First-principles data

## a 5-layer stack of WS2 in AbA BcB CbC BaB AcA stacking, sites lettered from the bottom, anions in capitals
rev-vdW-DF2 with spin-orbit coupling results
remark: not checked against measurements
VBM at Γ relative to the vacuum level above: -5.445 eV
layer 1 contribution to the VBM (layers counted from the bottom): 2 %
layer 2 contribution to the VBM (layers counted from the bottom): 11 %
layer 3 contribution to the VBM (layers counted from the bottom): 30 %
layer 4 contribution to the VBM (layers counted from the bottom): 42 %
layer 5 contribution to the VBM (layers counted from the bottom): 16 %

## 3-layer stack of InSe in AbbA BccB AbbA stacking, stacking order: bottom → top, anions: uppercase
rev-vdW-DF2 with spin-orbit coupling results
remark: not checked against measurements
valence-band maximum (VBM) energy referenced to the upper vacuum level, at a fraction 0.15 of the path from Γ to K: -5.672 eV
layer 1 contribution to the VBM (layers counted from the bottom): 27 %
layer 2 contribution to the VBM (layers counted from the bottom): 46 %
layer 3 contribution to the VBM (layers counted from the bottom): 27 %
E<sub>CBM</sub> at Γ w.r.t. the vacuum above the top surface: -4.975 eV
contribution of layer 1 from the bottom to the conduction band minimum: 32 %

## anti-aligned SnSe<sub>2</sub> bilayer in the AbC AcB registry, -4% in-plane biaxial strain, sites labeled bottom to top, uppercase for anions and lowercase for cations
r2SCAN+rVV10 results
remark: not checked against measurements
valence band edge position E<sub>V</sub> relative to E<sub>vac</sub> above the slab (at 0.20 of the path from Γ to M): -5.841 eV
layer 1 contribution to the VBM (layers counted from the bottom): 57 %
layer 2 contribution to the VBM (layers counted from the bottom): 43 %
CBM energy at the M point referenced to the top-surface vacuum level: -5.096 eV
contribution of layer 1 from the bottom to the conduction band minimum: 40 %
contribution of layer 2 from the bottom to the conduction band minimum: 60 %

## monolayer In<sub>2</sub>Se<sub>3</sub> with the α-In<sub>2</sub>Se<sub>3</sub>-type structure, relaxed from a polar start, fourfold metal below and sixfold above
HSE06 on r2SCAN+rVV10 geometries results
remark: not checked against measurements; another form is lower than the polar one
valence band edge position E<sub>V</sub> relative to E<sub>vac</sub> above the slab (at 0.30 of the path from Γ to M): -6.961 eV
E<sub>CBM</sub> at Γ w.r.t. the vacuum above the top surface: -5.401 eV

## H-type WSe<sub>2</sub>/MoSe<sub>2</sub> heterobilayer with AbA/BaB stacking (bottom/top), atomic planes listed from the bottom, A/B/C for anions, layers strained to share one in-plane unit cell
r2SCAN+rVV10 results
remark: not checked against measurements
VBM at Γ relative to the vacuum level above: -5.314 eV
layer 1 contribution to the VBM (layers counted from the bottom): 59 %
layer 2 contribution to the VBM (layers counted from the bottom): 41 %
K-point conduction-band minimum (CBM) measured from the upper-surface vacuum level: -4.001 eV
contribution of layer 1 from the bottom to the conduction band minimum: 0.00 %
contribution of layer 2 from the bottom to the conduction band minimum: 100 %

## AbA-BcB-CbC-BcB-stacked 4-layer WSe<sub>2</sub>, stacking order: bottom → top, anions: uppercase
LDA results
remark: not checked against measurements
absolute VBM position (referenced to the vacuum above): -5.090 eV
CBM vs. vacuum (top surface): -4.099 eV

## an antiparallel bilayer of GaSe in AbbA CbbC stacking, sites lettered from the bottom, anions in capitals
rev-vdW-DF2 with spin-orbit coupling results
remark: not checked against measurements
valence-band maximum (VBM) energy referenced to the upper vacuum level, at a fraction 0.14 of the path from Γ to K: -5.633 eV
layer 1 contribution to the VBM (layers counted from the bottom): 50 %
layer 2 contribution to the VBM (layers counted from the bottom): 50 %
E<sub>CBM</sub> at Γ w.r.t. the vacuum above the top surface: -4.296 eV
contribution of layer 1 from the bottom to the conduction band minimum: 50 %
contribution of layer 2 from the bottom to the conduction band minimum: 50 %

## 3-layer MoS<sub>2</sub> with AbA BcB AbA stacking, stacking order: bottom → top, anions: uppercase
r2SCAN+rVV10 results
remark: not checked against measurements
VBM at Γ relative to the vacuum level above: -5.552 eV
layer 1 contribution to the VBM (layers counted from the bottom): 20 %
layer 2 contribution to the VBM (layers counted from the bottom): 60 %
layer 3 contribution to the VBM (layers counted from the bottom): 20 %
K-point conduction-band minimum (CBM) measured from the upper-surface vacuum level: -4.383 eV
contribution of layer 1 from the bottom to the conduction band minimum: 50 %

## a bilayer of MoSSe (Se-Mo-S from the bottom) on MoSSe (S-Mo-Se from the bottom) in AbA BcB stacking, sites lettered from the bottom, anions in capitals
rev-vdW-DF2 with spin-orbit coupling results
remark: not checked against measurements
VBM at Γ relative to the vacuum level above: -6.084 eV
layer 1 contribution to the VBM (layers counted from the bottom): 45 %
layer 2 contribution to the VBM (layers counted from the bottom): 55 %
vacuum-aligned CBM at fractional position 0.55 along Γ→K (top-side vacuum reference): -4.813 eV
contribution of layer 1 from the bottom to the conduction band minimum: 57 %
contribution of layer 2 from the bottom to the conduction band minimum: 43 %

## bilayer heterojunction with a MoS<sub>2</sub> top layer and a polar CuGaP<sub>2</sub>Se<sub>6</sub> bottom layer, 2×2-on-1×1 interface, polar layer strained to the common lattice, with both its dipole and its Cu side facing away from MoS<sub>2</sub>
r2SCAN+rVV10 results
remark: not checked against measurements
valence band maximum relative to the vacuum above (at Γ in the supercell's folded zone): -6.045 eV
layer 1 contribution to the VBM (layers counted from the bottom): 100 %
layer 2 contribution to the VBM (layers counted from the bottom): 0.00 %
vacuum-aligned CBM (top-surface vacuum, supercell Γ): -4.793 eV
contribution of layer 1 from the bottom to the conduction band minimum: 97 %
contribution of layer 2 from the bottom to the conduction band minimum: 3 %

## AbA/CaC/AcA/CaC-stacked 4-layer MoSe<sub>2</sub>, stacking order: bottom → top, anions: uppercase
optB86b-vdW results
remark: not checked against measurements
absolute VBM position (referenced to the vacuum above): -5.205 eV
CBM vs. vacuum (top surface): -4.249 eV

## bilayer van der Waals heterostructure of PtS<sub>2</sub> on H-MoTe<sub>2</sub> in the antiparallel AbA BaC configuration, atomic planes listed from the bottom, A/B/C for anions, layers strained to share one in-plane unit cell
optB86b-vdW results
remark: not checked against measurements
absolute VBM position (referenced to the vacuum above): -5.399 eV
CBM vs. vacuum (top surface): -4.774 eV

## bilayer of α-In2Se3-type Ga2S3 (fourfold side down) on α-In2Se3-type Ga2S3 (fourfold side up) in AcBbA BaAcB stacking, stacking order: bottom → top, anions: uppercase
optB86b-vdW results
remark: not checked against measurements
absolute VBM position (referenced to the vacuum above): -6.925 eV
CBM vs. vacuum (top surface): -5.360 eV

## monolayer H-MoTe2 on a polar monolayer of α-In2Se3-type Ga2S3, 1×1 on 1×1 cells, the polar layer strained to fit, the polar layer's dipole towards H-MoTe2, which lies on its fourfold side
rev-vdW-DF2 with spin-orbit coupling results
remark: not checked against measurements
valence band maximum at the K point with respect to the top-surface vacuum level: -4.968 eV
layer 1 contribution to the VBM (layers counted from the bottom): 0.00 %
layer 2 contribution to the VBM (layers counted from the bottom): 100 %
K-point conduction-band minimum (CBM) measured from the upper-surface vacuum level: -3.945 eV
contribution of layer 1 from the bottom to the conduction band minimum: 0.00 %
contribution of layer 2 from the bottom to the conduction band minimum: 100 %

## monolayer H-MoTe2 on a polar monolayer of CuInP2S6, √3×√3 on 1×1 cells, rotated by 30°, the polar layer strained to fit, the polar layer's dipole towards H-MoTe2, which lies on its side with the Cu
HSE06 on r2SCAN+rVV10 geometries results
remark: not checked against measurements
valence band maximum relative to the vacuum above (at Γ in the supercell's folded zone): -5.224 eV
layer 1 contribution to the VBM (layers counted from the bottom): 0.00 %
layer 2 contribution to the VBM (layers counted from the bottom): 100 %
vacuum-aligned CBM (top-surface vacuum, supercell Γ): -3.686 eV
contribution of layer 1 from the bottom to the conduction band minimum: 0.00 %
contribution of layer 2 from the bottom to the conduction band minimum: 100 %

## 5-layer stack of GaS in AbbA BccB AbbA BccB AbbA stacking, stacking order: bottom → top, anions: uppercase
rev-vdW-DF2 results
remark: not checked against measurements
absolute VBM position (referenced to the vacuum above): -5.864 eV
CBM vs. vacuum (top surface): -4.182 eV

## vdW heterojunction of 1L SnSe<sub>2</sub> on 1L ZrSe<sub>2</sub> with antiparallel AbC-AcB stacking order, atomic planes listed from the bottom, A/B/C for anions, layers strained to share one in-plane unit cell
rev-vdW-DF2 results
remark: not checked against measurements
absolute VBM position (referenced to the vacuum above): -5.782 eV
CBM vs. vacuum (top surface): -5.425 eV

## a 3-layer stack of BN in Ab Ca Ac stacking, sites lettered from the bottom, anions in capitals
LDA results
remark: not checked against measurements
absolute VBM position (referenced to the vacuum above): -6.134 eV
CBM vs. vacuum (top surface): -1.927 eV

## parallel bilayer of boron phosphide on MoS2 in AbA Ca stacking, atomic planes listed from the bottom, A/B/C for anions, layers strained to share one in-plane unit cell
r2SCAN+rVV10 results
remark: not checked against measurements
valence band maximum at the K point with respect to the top-surface vacuum level: -5.314 eV
layer 1 contribution to the VBM (layers counted from the bottom): 5 %
layer 2 contribution to the VBM (layers counted from the bottom): 95 %
K-point conduction-band minimum (CBM) measured from the upper-surface vacuum level: -4.285 eV
contribution of layer 1 from the bottom to the conduction band minimum: 100 %
contribution of layer 2 from the bottom to the conduction band minimum: 0.00 %

## bilayer of GaSe-type Ga2SSe (Se-Ga-Ga-S from the bottom) on H-MoTe2 in AbA CaaC stacking, atomic planes listed from the bottom, A/B/C for anions, layers strained to share one in-plane unit cell
HSE06 on r2SCAN+rVV10 geometries results
remark: not checked against measurements
valence band maximum at the K point with respect to the top-surface vacuum level: -5.424 eV
layer 1 contribution to the VBM (layers counted from the bottom): 100 %
layer 2 contribution to the VBM (layers counted from the bottom): 0.00 %
K-point conduction-band minimum (CBM) measured from the upper-surface vacuum level: -4.091 eV
contribution of layer 1 from the bottom to the conduction band minimum: 100 %
contribution of layer 2 from the bottom to the conduction band minimum: 0.00 %

## a bilayer of H-MoSTe (Te-Mo-S from the bottom) on WSe2 in AbA CbC stacking, sites lettered from the bottom, anions in capitals, strained to a common lattice
r2SCAN+rVV10 results
remark: not checked against measurements
VBM at Γ relative to the vacuum level above: -6.132 eV
layer 1 contribution to the VBM (layers counted from the bottom): 1 %
layer 2 contribution to the VBM (layers counted from the bottom): 99 %
K-point conduction-band minimum (CBM) measured from the upper-surface vacuum level: -5.206 eV
contribution of layer 1 from the bottom to the conduction band minimum: 100 %
contribution of layer 2 from the bottom to the conduction band minimum: 0.00 %

## bilayer of α-In2Se3-type Ga2Se3 (fourfold side down) in AbBcA CbBaC stacking, stacking order: bottom → top, anions: uppercase
LDA results
remark: not checked against measurements; rough, as the gap is nearly or fully closed
absolute VBM position (referenced to the vacuum above): -6.168 eV
CBM vs. vacuum (top surface): -6.103 eV

## 1L-Bi<sub>2</sub>Se<sub>3</sub> on polar 1L α-In<sub>2</sub>Se<sub>3</sub>, 1×1 on 1×1 supercell, polar layer strained to match, polarization pointing away from Bi<sub>2</sub>Se<sub>3</sub>, which sits on the sixfold-coordinated side
HSE06 on r2SCAN+rVV10 geometries results
remark: not checked against measurements
valence-band maximum (VBM) energy referenced to the upper vacuum level, at a fraction 0.19 of the path from Γ to K: -6.354 eV
layer 1 contribution to the VBM (layers counted from the bottom): 14 %
layer 2 contribution to the VBM (layers counted from the bottom): 86 %
E<sub>CBM</sub> at Γ w.r.t. the vacuum above the top surface: -5.471 eV
contribution of layer 1 from the bottom to the conduction band minimum: 91 %
contribution of layer 2 from the bottom to the conduction band minimum: 9 %

## AbA-BcB-stacked parallel H-MoTe<sub>2</sub> bilayer, -2% in-plane biaxial strain, sites labeled bottom to top, uppercase for anions and lowercase for cations
rev-vdW-DF2 with spin-orbit coupling results
remark: not checked against measurements
valence band maximum at the K point with respect to the top-surface vacuum level: -4.880 eV
layer 1 contribution to the VBM (layers counted from the bottom): 2 %
layer 2 contribution to the VBM (layers counted from the bottom): 98 %
vacuum-aligned CBM at fractional position 0.61 along Γ→K (top-side vacuum reference): -4.062 eV
contribution of layer 1 from the bottom to the conduction band minimum: 58 %
contribution of layer 2 from the bottom to the conduction band minimum: 42 %